Relaxed structures from a DFT study of these cases:
- C on O's site with added H near the interface of amorphous HfO2 on amorphous InGaZn4O7
- C on O's site near the interface of amorphous HfO2 on amorphous InGaZn4O7

They can include metastable forms and reference structures, such as a clean host or a free molecule. Learned potentials proposed many of the starting structures, and made any amorphous part.

A periodic cell (CGa11HHf40In11O156Zn44, charge +4, net moment 1 μB), relaxed in r2SCAN:
264
Lattice="11 0 0 0 11 0 0 0 26.5684" pbc="T T T"
O 4.4 8.59 0.205
O 10.978 7.1 0.513
O 2.986 6.457 0.668
O 9.765 9.477 0.842
In 1.486 2.487 0.862
O 6.77 8.966 0.989
Zn 7.344 7.114 1.098
Zn 0.222 10.75 1.057
O 6.211 5.54 1.296
Zn 5.928 1.808 1.476
O 1.3 4.45 1.51
Zn 2.877 8.333 1.494
In 8.033 10.503 1.548
O 5.192 10.997 1.528
O 1.887 9.929 1.592
O 10.897 1.54 2.024
Zn 4.464 5.99 1.971
Zn 10.21 7.905 2.139
Zn 3.355 0.052 2.182
O 7.848 1.445 2.207
O 2.66 1.848 2.489
O 5.461 3.241 2.649
O 8.958 4.127 2.619
Zn 5.543 9.187 2.578
Ga 9.333 2.358 2.717
Zn 6.986 4.379 2.664
O 8.47 7.231 2.761
O 4.298 7.775 2.917
Zn 1.51 5.154 3.256
O 3.489 5.39 3.599
O 0.153 6.539 3.624
O 7.1 9.993 3.625
Zn 1.004 1.805 3.721
In 3.763 3.188 3.758
O 10.222 9.203 3.964
O 4.077 10.539 4.021
In 9.139 5.677 4.079
Zn 8.206 8.591 4.308
Zn 5.846 0.202 4.508
O 9.918 1.88 4.484
O 1.743 3.479 4.482
O 7.196 4.88 4.602
Ga 3.612 7.05 4.571
O 2.208 8.394 4.569
Ga 0.425 7.989 4.744
Zn 10.012 10.965 4.717
O 1.302 0.316 5.109
O 5.085 2.016 5.061
Ga 2.769 10.065 5.152
Zn 6.413 3.355 5.387
O 8.323 7.23 5.666
O 10.081 4.951 5.87
O 4.994 7.311 5.858
Zn 1.079 4.623 5.954
Zn 6.633 6.16 6.036
Zn 9.536 3.054 6.061
O 2.364 6.098 6.096
O 8.964 10.606 6.327
O 0.137 7.945 6.574
O 6.026 10.835 6.563
Ga 1.214 1.346 6.653
Zn 4.7 1.389 6.826
O 7.761 2.481 6.821
O 5.426 4.478 6.763
Zn 5.288 8.971 6.907
O 3.298 9.569 6.892
O 0.364 2.916 6.962
Ga 7.656 0.609 7.097
Zn 4.004 5.653 7.072
In 9.489 6.546 7.301
Zn 10.267 9.565 7.284
Zn 1.996 7.645 7.436
O 2.88 1.221 7.455
O 0.39 0.117 7.814
O 7.576 5.681 7.997
In 6.581 3.757 8.391
O 3.507 6.815 8.542
Ga 2.627 10.55 8.459
O 5.222 2.126 8.567
Zn 0.404 3.819 8.745
O 10.715 5.625 8.736
O 6.176 8.422 8.72
O 9.558 8.431 8.775
O 7.619 0.388 8.991
O 1.79 8.951 8.979
O 2.291 4.004 9.051
Zn 3.254 2.375 9.232
Ga 0.186 0.927 9.482
Zn 4.16 8.369 9.537
Zn 5.666 0.592 9.63
In 7.896 9.38 9.577
In 6.66 6.516 9.707
O 4.164 10.328 9.668
O 10.323 2.488 9.801
O 1.964 0.775 9.901
O 5.254 4.932 9.986
In 3.164 5.487 10.199
In 0.189 9.064 10.239
O 7.363 3.336 10.417
O 10.106 10.805 10.449
Zn 8.318 1.655 10.475
Ga 10.289 6.02 10.45
O 8.491 6.265 10.841
O 3.94 2.128 11.104
Zn 5.487 3.409 11.248
O 0.313 7.307 11.243
O 3.502 7.391 11.179
O 6.442 0.543 11.478
O 6.366 7.558 11.482
In 3.293 0.041 11.587
O 8.24 9.379 11.613
Zn 10.721 2.714 11.743
Zn 8.383 4.47 11.71
O 10.457 4.617 11.676
H 5.944 1.157 12.038
O 2.502 4.833 12.093
O 1.527 9.919 12.072
Zn 1.974 8.028 12.186
Zn 2.626 2.902 12.341
Zn 9.396 10.805 12.323
O 9.048 1.768 12.434
Ga 4.838 7.605 12.444
Zn 8.227 7.521 12.504
Zn 6.51 9.753 12.509
O 4.571 9.455 12.661
O 0.957 1.973 12.969
O 5.424 3.391 13.171
Zn 0.296 5.609 13.177
O 3.747 0.813 13.574
O 8.135 4.355 13.626
O 9.603 6.74 13.71
Zn 3.237 5.343 13.806
O 5.014 6.436 13.836
O 1.603 7.078 13.781
Zn 0.899 10.867 13.792
O 10.005 9.882 13.902
O 7.209 8.536 14.034
Ga 8.589 2.646 14.12
Zn 6.223 4.858 14.133
Zn 10.886 8.132 14.261
O 7.282 0.208 14.377
C 6.957 1.365 14.39
O 2.816 3.292 14.373
Zn 3.782 10.152 14.494
Hf 4.588 2.335 14.682
O 10.772 4.486 14.751
Hf 0.865 2.766 14.979
O 1.835 9.574 15.068
O 9.74 2.038 15.422
O 4.253 8.53 15.36
O 1.078 0.878 15.522
Hf 9.141 5.622 15.494
Hf 8.573 9.532 15.453
O 7.008 5.889 15.62
Hf 6.045 7.732 15.588
O 2.955 5.769 15.665
Hf 2.353 7.675 15.762
O 5.015 3.906 16.015
O 5.03 0.962 16.128
O 0.4 7.418 16.105
O 8.742 7.677 16.064
O 8.158 3.871 16.317
O 6.728 9.538 16.47
O 10.157 9.743 16.59
O 1.689 3.305 16.783
Hf 1.155 10.471 16.999
Hf 3.283 4.525 17.167
O 5.256 6.8 17.282
Hf 8.992 2.27 17.387
Hf 6.534 4.813 17.453
O 9.735 5.809 17.505
O 2.509 8.763 17.531
Hf 5.949 0.109 17.588
Hf 10.241 7.792 17.694
O 7.898 0.592 18.027
O 2.242 0.757 18.044
O 10.578 0.897 18.005
O 2.827 6.138 18.321
Hf 1.075 2.263 18.524
O 10.26 3.369 18.456
O 4.878 4.225 18.498
Hf 4.051 7.799 18.569
O 7.609 3.313 18.652
O 8.642 8.707 18.705
O 0.213 9.467 18.745
O 4.848 9.839 18.681
O 7.461 5.989 18.846
O 5.384 1.508 19.195
O 2.371 3.792 19.192
Hf 9.123 4.895 19.37
O 0.477 7.059 19.392
Hf 9.511 10.541 19.41
O 5.599 7.564 19.903
Hf 4.205 3.266 20.142
Hf 1.779 5.622 20.133
Hf 7.659 7.773 20.227
O 9.087 1.284 20.446
Hf 1.137 8.785 20.416
O 2.501 10.302 20.423
Hf 4.446 10.94 20.377
O 0.85 1.982 20.513
Hf 7.213 2.097 20.522
O 2.941 7.579 20.463
O 10.91 4.697 20.677
O 8.995 6.462 20.872
O 8.546 3.756 20.974
O 8.614 9.51 21.039
O 10.981 10.419 21.035
O 3.498 1.588 21.14
O 5.883 3.525 21.139
O 6.347 0.322 21.192
O 3.555 4.967 21.173
Hf 10.248 2.724 21.514
Hf 1.71 0.635 21.835
Hf 4.773 7.485 21.756
O 4.64 9.556 21.894
O 10.988 8.014 22.059
O 6.767 8.17 22.161
O 1.415 5.982 22.263
Hf 10.19 5.895 22.465
O 5.846 5.966 22.615
O 7.514 2.283 22.693
Hf 9.871 9.825 22.755
O 10.91 1.205 22.853
O 1.787 9.697 22.923
Hf 6.412 10.161 22.855
O 1.8 3.312 22.967
Hf 6.629 4.113 23.007
O 10.341 3.919 23.172
Hf 3.018 4.744 23.162
O 3.542 7.221 23.335
O 8.311 5.49 23.46
Hf 1.517 7.707 23.507
O 8.259 10.828 23.477
O 4.678 3.553 23.672
O 8.885 8.229 23.725
O 2.396 1.018 23.77
Hf 7.14 7.125 24.075
O 5.684 0.558 24.205
Hf 0.598 2.468 24.467
O 10.947 6.682 24.451
O 5.93 8.832 24.533
O 10.871 9.61 24.621
Hf 7.787 1.474 24.654
Hf 4.083 1.938 24.887
Zn 9.212 4.117 24.921
O 2.454 5.702 24.877
O 9.594 2.037 25.009
O 7.284 3.566 24.97
Hf 1.893 10.438 24.97
O 5.623 6.089 25.22
O 2.215 8.435 25.281
Hf 3.948 7.165 25.485
O 2.435 2.916 25.618
Hf 9.884 8.1 25.614
O 0.021 4.063 25.745
O 3.674 0.055 25.79
O 8.183 7.084 25.895
O 0.852 0.851 26.032
Hf 5.53 10.159 26.142
O 7.314 0.281 26.242
Zn 5.972 4.405 26.245
O 5.21 2.587 26.373
Hf 1.127 5.606 26.445

A periodic cell (CGa11HHf40In11O156Zn44, charge +3), relaxed in r2SCAN:
264
Lattice="11 0 0 0 11 0 0 0 26.5684" pbc="T T T"
O 4.368 8.594 0.155
O 10.967 7.091 0.521
O 2.967 6.433 0.62
In 1.434 2.478 0.845
O 9.705 9.455 0.818
O 6.745 8.91 0.9
Zn 0.138 10.753 1.003
Zn 7.311 7.054 1.076
O 6.154 5.494 1.312
Zn 5.899 1.751 1.398
Zn 2.807 8.319 1.398
O 1.833 9.926 1.437
O 1.3 4.447 1.457
O 5.166 10.945 1.489
In 7.968 10.447 1.554
O 10.828 1.512 1.997
Zn 4.398 5.963 1.961
Zn 3.309 0.021 2.077
Zn 10.174 7.889 2.143
O 7.763 1.375 2.283
O 2.575 1.785 2.468
Zn 5.49 9.11 2.482
O 5.338 3.152 2.575
O 8.866 4.047 2.59
Ga 9.269 2.286 2.739
Zn 6.876 4.256 2.66
O 8.425 7.201 2.74
O 4.17 7.773 2.85
Zn 1.459 5.144 3.196
O 3.428 5.385 3.627
O 0.108 6.489 3.617
O 7.034 9.892 3.553
Zn 0.941 1.745 3.721
In 3.685 3.135 3.735
O 10.223 9.139 3.89
O 3.992 10.535 3.918
In 9.02 5.615 4.013
Zn 5.786 0.219 4.336
O 1.664 3.46 4.374
Zn 8.181 8.578 4.365
O 9.906 1.793 4.49
Ga 3.563 7.057 4.543
O 7.077 4.725 4.584
O 2.159 8.36 4.717
Zn 10.065 10.871 4.746
Ga 0.367 7.926 4.753
O 4.926 1.999 5.106
Ga 2.748 10.073 5.128
O 1.255 0.298 5.214
Zn 6.296 3.271 5.533
O 8.154 7.091 5.617
O 4.955 7.347 5.704
Zn 1.013 4.583 5.826
O 9.999 4.864 5.755
Zn 6.428 6.091 5.876
Zn 9.518 2.98 6.069
O 8.962 10.3 6.23
O 2.268 5.973 6.286
O 6.125 10.794 6.303
O 10.907 7.816 6.523
Zn 5.455 8.966 6.615
Zn 4.557 1.022 6.762
Ga 1.08 1.334 6.773
O 7.789 2.327 6.796
O 3.601 9.943 6.786
O 0.384 3.005 6.926
O 5.491 4.579 6.932
Ga 7.73 0.423 6.984
In 9.419 6.383 7.17
Zn 3.759 5.306 7.367
Zn 10.325 9.493 7.44
O 2.712 1.224 7.66
Zn 1.603 7.203 7.723
O 10.889 0.405 7.865
O 7.885 5.337 8.194
O 6.387 8.18 8.235
O 5.279 1.942 8.405
In 6.688 3.54 8.439
Ga 2.664 10.413 8.408
O 1.459 8.997 8.495
Zn 0.731 4.11 8.581
O 10.942 5.913 8.666
O 7.562 0.081 8.831
O 2.689 4.163 8.756
O 3.441 6.794 8.809
Zn 3.462 2.454 9.102
O 9.665 8.491 9.054
Zn 4.568 8.27 9.235
Zn 5.67 0.433 9.555
Ga 0.138 1.118 9.558
In 6.673 6.302 9.58
In 7.756 9.107 9.588
O 4.159 10.156 9.578
O 0.002 2.856 9.832
O 1.693 0.197 9.962
O 5.437 4.663 10.092
Ga 10.193 6.445 10.31
In 0.377 9.404 10.283
Zn 8.196 1.215 10.417
O 7.617 3.063 10.392
In 3.435 5.357 10.394
O 9.916 0.227 10.684
O 5.814 7.835 10.71
O 3.855 1.929 10.938
O 8.366 6.422 10.883
O 0.303 7.584 11.211
O 6.468 0.747 11.327
Zn 5.759 2.664 11.443
Zn 8.504 4.411 11.5
O 10.404 4.966 11.518
In 3.395 10.882 11.542
Zn 0.492 3.403 11.586
O 8.076 9.272 11.62
O 2.29 4.387 11.876
O 3.494 6.763 12.063
O 1.652 9.813 12.168
Zn 1.927 7.911 12.296
Ga 5.005 7.761 12.373
Zn 9.403 10.472 12.394
Zn 2.727 2.518 12.464
O 4.74 9.579 12.636
Zn 6.611 10.24 12.634
Zn 8.044 7.527 12.681
O 0.754 2.104 12.983
Zn 10.934 5.695 13.216
O 5.407 3.292 13.268
O 8.182 4.334 13.425
O 6.138 6.766 13.406
O 3.57 0.867 13.485
Zn 2.778 5.33 13.579
O 8.021 0.295 13.844
Zn 6.316 4.904 13.83
O 9.47 6.839 13.837
Zn 1.022 10.816 13.83
O 1.424 6.939 13.867
O 10.2 9.852 13.958
O 7.32 8.863 14.133
H 6.38 1.298 14.409
O 2.75 3.329 14.382
Zn 10.844 8.128 14.462
C 7.455 1.301 14.633
Ga 8.461 2.974 14.601
Zn 3.918 10.22 14.631
Hf 4.434 2.345 14.757
O 10.681 4.572 14.81
Hf 0.741 2.77 14.973
O 4.368 8.328 15.052
O 2.002 9.543 15.09
O 1.164 0.876 15.503
O 3.177 5.749 15.457
Hf 6.224 7.748 15.519
Hf 8.542 9.85 15.47
O 9.872 2.152 15.57
O 6.991 5.829 15.62
Hf 9.117 5.755 15.623
Hf 2.474 7.629 15.77
O 4.773 0.657 15.948
O 7.601 0.879 16.012
O 4.983 3.717 16.142
O 8.708 7.791 16.133
O 0.515 7.484 16.23
O 8.17 3.875 16.287
O 6.723 9.488 16.587
O 10.213 9.792 16.575
O 1.639 3.357 16.765
Hf 1.232 10.443 16.971
Hf 3.243 4.564 17.088
O 5.276 6.844 17.228
Hf 8.91 2.151 17.438
Hf 5.973 0.144 17.481
Hf 6.469 4.848 17.465
O 2.675 8.842 17.46
O 9.754 5.882 17.556
Hf 10.221 7.895 17.711
O 2.171 0.796 18.056
O 10.467 0.91 18.09
O 2.76 6.228 18.134
O 10.187 3.376 18.447
O 7.793 0.639 18.538
Hf 1.008 2.315 18.505
O 4.798 4.385 18.511
Hf 4.113 7.827 18.534
O 7.553 3.339 18.607
O 4.907 9.869 18.648
O 0.259 9.507 18.75
O 7.446 6.002 18.819
O 8.674 8.777 18.795
O 5.263 1.558 19.099
O 2.331 3.832 19.152
Hf 9.094 4.895 19.359
O 0.476 7.099 19.413
Hf 9.504 10.592 19.514
O 5.619 7.559 19.891
Hf 4.193 3.255 20.083
Hf 1.772 5.65 20.083
Hf 7.65 7.798 20.242
Hf 4.434 10.961 20.323
Hf 7.227 2.05 20.426
O 2.956 7.567 20.4
Hf 1.138 8.79 20.432
O 2.497 10.304 20.422
O 0.835 1.997 20.502
O 9.113 1.285 20.634
O 10.896 4.719 20.658
O 8.986 6.476 20.841
O 8.514 3.756 20.964
O 3.473 1.602 21.123
O 5.878 3.483 21.069
O 3.536 4.973 21.132
O 10.966 10.404 21.072
O 6.289 0.371 21.17
O 8.514 9.56 21.15
Hf 10.251 2.751 21.53
Hf 4.754 7.478 21.734
Hf 1.708 0.65 21.825
O 4.671 9.546 21.831
O 10.947 8.017 22.079
O 1.413 6.003 22.221
O 6.754 8.116 22.156
Hf 10.181 5.91 22.43
O 5.78 5.941 22.62
O 7.478 2.262 22.694
Hf 9.859 9.841 22.806
Hf 6.471 10.143 22.777
O 10.919 1.218 22.863
Hf 6.645 4.096 22.924
O 1.775 9.686 22.924
O 1.788 3.311 22.954
Hf 3.023 4.737 23.113
O 10.332 3.948 23.179
O 3.523 7.257 23.316
O 8.291 5.514 23.373
Hf 1.492 7.701 23.506
O 8.262 10.844 23.534
O 4.671 3.534 23.621
O 2.39 1.003 23.758
O 8.844 8.255 23.766
Hf 7.117 7.096 24.074
O 5.681 0.514 24.169
Hf 0.587 2.466 24.463
O 10.927 6.668 24.456
O 5.929 8.822 24.484
O 10.861 9.595 24.646
Hf 7.74 1.499 24.651
Hf 4.074 1.927 24.831
O 2.436 5.699 24.822
O 7.281 3.622 24.926
Zn 9.201 4.124 24.909
O 9.561 2.051 24.994
Hf 1.883 10.428 24.98
O 5.609 6.098 25.234
O 2.179 8.416 25.283
Hf 3.932 7.16 25.45
O 2.437 2.893 25.611
Hf 9.85 8.08 25.627
O 0.009 4.051 25.742
O 3.667 0.054 25.767
O 8.186 6.988 25.885
O 0.818 0.859 26.002
Hf 5.527 10.147 26.07
Zn 5.96 4.399 26.217
O 7.273 0.311 26.267
O 5.247 2.56 26.294
Hf 1.11 5.612 26.396

A periodic cell (CGa11HHf40In11O156Zn44, charge +3), relaxed in r2SCAN:
264
Lattice="11 0 0 0 11 0 0 0 26.5684" pbc="T T T"
O 4.394 8.59 0.206
O 10.973 7.097 0.511
O 2.98 6.46 0.676
O 9.762 9.474 0.838
In 1.478 2.482 0.861
O 6.767 8.959 0.983
Zn 7.342 7.107 1.094
Zn 0.223 10.743 1.057
O 6.208 5.533 1.296
Zn 5.923 1.801 1.466
O 1.296 4.447 1.508
Zn 2.877 8.33 1.505
In 8.029 10.497 1.544
O 5.187 10.991 1.52
O 1.882 9.923 1.608
O 10.893 1.535 2.025
Zn 4.464 5.99 1.976
Zn 10.207 7.902 2.138
Zn 3.354 0.049 2.184
O 7.845 1.44 2.205
O 2.656 1.845 2.487
O 5.452 3.235 2.635
O 8.954 4.119 2.622
Zn 5.54 9.182 2.573
Ga 9.329 2.351 2.724
Zn 6.979 4.37 2.666
O 8.468 7.228 2.758
O 4.297 7.77 2.928
Zn 1.509 5.153 3.255
O 3.49 5.386 3.601
O 0.152 6.54 3.621
O 7.098 9.986 3.62
Zn 1.002 1.8 3.725
In 3.762 3.184 3.758
O 10.222 9.201 3.962
O 4.078 10.537 4.017
In 9.132 5.675 4.082
Zn 8.205 8.59 4.313
Zn 5.848 0.193 4.514
O 9.917 1.872 4.488
O 1.74 3.48 4.473
O 7.186 4.872 4.601
Ga 3.612 7.04 4.591
O 2.209 8.39 4.579
Ga 0.424 7.989 4.746
Zn 10.014 10.957 4.734
O 1.305 0.314 5.111
O 5.085 2.012 5.058
Ga 2.775 10.063 5.157
Zn 6.415 3.347 5.402
O 8.321 7.221 5.661
O 10.079 4.948 5.862
O 4.998 7.309 5.867
Zn 1.081 4.62 5.957
Zn 6.626 6.15 6.045
Zn 9.541 3.051 6.071
O 2.371 6.092 6.099
O 8.951 10.582 6.327
O 0.129 7.942 6.573
O 6.031 10.831 6.561
Ga 1.21 1.341 6.66
Zn 4.696 1.379 6.823
O 7.764 2.471 6.82
O 5.419 4.472 6.766
O 0.376 2.924 6.95
Zn 5.295 8.966 6.92
O 3.323 9.585 6.89
Ga 7.66 0.598 7.113
Zn 3.989 5.627 7.117
In 9.489 6.544 7.305
Zn 10.262 9.56 7.312
O 2.876 1.222 7.457
Zn 1.979 7.627 7.452
O 0.353 0.135 7.806
O 7.58 5.668 7.979
In 6.577 3.749 8.399
Ga 2.644 10.548 8.466
O 5.224 2.119 8.555
O 3.491 6.824 8.556
O 10.747 5.622 8.709
O 6.187 8.411 8.739
Zn 0.435 3.809 8.751
O 9.55 8.421 8.789
O 1.769 8.966 8.942
O 7.614 0.382 9.003
O 2.328 4.035 9.02
Zn 3.249 2.384 9.239
Ga 0.177 0.914 9.492
Zn 4.208 8.359 9.544
Zn 5.657 0.593 9.631
In 7.903 9.38 9.623
In 6.693 6.49 9.71
O 4.171 10.319 9.668
O 10.363 2.496 9.795
O 1.964 0.761 9.896
O 5.245 4.932 9.951
In 3.162 5.503 10.231
In 0.221 9.056 10.264
O 7.369 3.375 10.427
Ga 10.334 6.007 10.433
O 10.103 10.769 10.445
Zn 8.239 1.649 10.547
O 8.544 6.267 10.807
O 3.94 2.146 11.092
O 0.403 7.271 11.203
O 3.558 7.413 11.197
Zn 5.481 3.446 11.254
O 6.439 0.629 11.469
O 6.408 7.455 11.506
In 3.308 0.035 11.599
Zn 10.729 2.701 11.745
Zn 8.434 4.491 11.73
O 10.497 4.612 11.664
O 8.181 9.421 11.66
H 5.936 1.244 12.024
O 2.485 4.851 12.119
O 1.535 9.91 12.057
Zn 2.026 8.034 12.198
Zn 9.414 10.806 12.335
O 9.072 1.754 12.401
Zn 2.659 2.894 12.389
Zn 8.209 7.53 12.5
Ga 4.898 7.667 12.467
O 4.625 9.507 12.669
Zn 6.536 9.922 12.676
O 0.963 1.964 12.98
O 5.363 3.473 13.168
Zn 0.374 5.601 13.15
O 3.697 0.857 13.541
O 8.187 4.35 13.64
O 9.606 6.727 13.665
Zn 3.331 5.273 13.832
O 5.03 6.456 13.841
O 1.59 7.129 13.793
Zn 0.941 10.891 13.795
O 10.037 9.883 13.906
O 7.21 8.515 14.047
Ga 8.476 2.556 14.125
Zn 6.283 4.889 14.061
O 7.215 0.177 14.341
Zn 10.851 8.115 14.253
C 6.852 1.405 14.372
O 2.824 3.315 14.388
Zn 3.868 10.289 14.648
Hf 4.647 2.274 14.7
O 10.838 4.557 14.768
Hf 0.861 2.791 14.974
O 1.916 9.66 15.083
O 4.287 8.546 15.327
O 9.753 2.114 15.422
Hf 8.547 9.582 15.42
Hf 9.143 5.604 15.451
O 1.042 0.906 15.552
O 6.998 5.876 15.607
Hf 6.057 7.718 15.587
O 2.982 5.794 15.681
Hf 2.4 7.718 15.704
O 8.774 7.688 16.019
O 4.813 0.759 16.101
O 5.019 3.817 16.067
O 0.448 7.581 16.125
O 8.158 3.905 16.354
O 6.728 9.51 16.495
O 10.08 9.816 16.615
O 1.682 3.309 16.8
Hf 1.138 10.459 16.975
Hf 3.282 4.511 17.154
O 5.256 6.779 17.28
Hf 8.983 2.273 17.359
Hf 6.526 4.812 17.444
O 9.768 5.818 17.471
O 2.561 8.749 17.523
Hf 5.908 0.074 17.56
Hf 10.211 7.798 17.661
O 7.857 0.612 18.002
O 10.55 0.902 18.032
O 2.208 0.728 18.057
O 10.249 3.368 18.448
O 2.832 6.105 18.351
Hf 1.063 2.254 18.517
O 4.87 4.241 18.518
Hf 4.041 7.765 18.564
O 7.594 3.309 18.655
O 8.628 8.708 18.709
O 0.211 9.451 18.721
O 4.875 9.816 18.703
O 7.48 5.996 18.824
O 5.355 1.5 19.171
O 2.359 3.77 19.209
Hf 9.131 4.896 19.344
O 0.471 7.043 19.394
Hf 9.502 10.541 19.37
O 5.598 7.532 19.908
Hf 4.194 3.261 20.136
Hf 1.775 5.612 20.132
Hf 7.653 7.765 20.222
O 9.067 1.268 20.442
Hf 1.128 8.771 20.393
O 2.496 10.289 20.421
Hf 4.438 10.937 20.372
O 0.828 1.979 20.516
Hf 7.205 2.099 20.481
O 2.932 7.573 20.471
O 10.899 4.688 20.679
O 8.99 6.456 20.867
O 8.532 3.76 20.956
O 8.591 9.512 21.041
O 10.97 10.406 21.014
O 3.482 1.58 21.138
O 5.873 3.499 21.146
O 6.329 0.339 21.193
O 3.556 4.967 21.176
Hf 10.217 2.708 21.508
Hf 1.697 0.626 21.817
Hf 4.768 7.475 21.752
O 4.643 9.546 21.886
O 10.981 8.008 22.051
O 6.761 8.156 22.162
O 1.409 5.974 22.267
Hf 10.191 5.881 22.448
O 5.84 5.954 22.623
O 7.549 2.283 22.688
Hf 9.862 9.818 22.734
O 10.9 1.192 22.85
Hf 6.419 10.155 22.835
O 1.781 9.692 22.919
O 1.809 3.32 22.984
Hf 6.64 4.1 22.993
O 10.337 3.904 23.167
Hf 3.032 4.749 23.164
O 3.535 7.207 23.336
O 8.313 5.483 23.454
Hf 1.509 7.705 23.496
O 8.259 10.82 23.481
O 4.684 3.546 23.672
O 8.877 8.224 23.722
O 2.383 1.016 23.76
Hf 7.134 7.117 24.07
O 5.686 0.552 24.193
Hf 0.599 2.463 24.458
O 10.948 6.677 24.45
O 5.928 8.829 24.528
Hf 7.789 1.469 24.646
O 10.867 9.6 24.61
Hf 4.08 1.931 24.874
Zn 9.213 4.111 24.913
O 2.462 5.688 24.89
O 9.593 2.033 25.014
O 7.282 3.563 24.965
Hf 1.885 10.433 24.957
O 5.617 6.092 25.229
O 2.21 8.431 25.274
Hf 3.94 7.163 25.488
O 2.434 2.898 25.621
Hf 9.881 8.094 25.604
O 0.022 4.058 25.742
O 3.671 0.045 25.773
O 8.181 7.075 25.891
O 0.848 0.839 26.031
Hf 5.528 10.154 26.13
O 7.308 0.28 26.241
Zn 5.966 4.399 26.237
O 5.207 2.579 26.363
Hf 1.123 5.604 26.444
